UO$_{2}$ (No. 225) | r²SCANh | elastic tensor component C$_{33}$: 391 GPa | elastic tensor component C$_{44}$: 68.0 GPa | elastic tensor component C$_{66}$: 68.0 GPa [measured: C44 = 64.1 GPa (fluorite, single crystal)]
1T-ZrS$_{2}$ | r²SCAN+D4 | average volume per atom: 23.2 Å³ per atom